Computed values

PBEsol on HSE06 geometries predicts that B on Si's site next to B on Si's site in α-quartz SiO2 in P3221 (charge -1, spin 1/2, about C1 symmetry, nucleus: O with 1 B at 1.43 Å and 1 Si at 1.59 Å, 2.4 Å from the atom with the most spin) has an isotropic hyperfine parameter a for ¹⁷O of -2.29 MHz, a ¹⁷O dipolar hyperfine coupling T (A∥ = a_iso + 2T) of -10.1 MHz, a ¹⁷O CQ of -5.84 MHz and a Voronoi spin population of the atom of 0.060 electrons.
DD-PBE0 on HSE06 geometries gives interstitial oxygen in o-hafnia in Pca21 (charge +1, spin 1/2, about C1 symmetry, nucleus: O with 3 Hf at 2.04 to 2.17 Å, 2.43 Å from the atom with the most spin) (remark: this charge is never the stable one; the electron may be partly the host's own) an isotropic hyperfine parameter a for ¹⁷O of -5.25 MHz, a ¹⁷O dipolar hyperfine coupling T (A∥ = a_iso + 2T) of -8.68 MHz, a ¹⁷O CQ of 1.36 MHz and a Voronoi spin population of the atom of 0.049 electrons.